Calculated properties

Crystal & Symmetry & Theory & Result \\
\hline
LiLaNpO₅ & C2/c & r2SCAN+U & quadrupole coupling size (La) 167 MHz; highest NQR line (La) 35.6 MHz \\
TaRuS₄ & Amm2 & r2SCAN+rVV10 & quadrupole coupling size (Ta) 1817 MHz; highest NQR line (Ta) 388 MHz \\
Mg₅Ga₂Al & P6₃/mmc & r²SCAN & quadrupole coupling size (Al) 2.95 MHz; highest NQR line (Al) 0.884 MHz \\
BaPtH₆ & R3̄m & r²SCAN & quadrupole coupling size (H) 0.090 MHz; highest NQR line (H) 0.070 MHz \\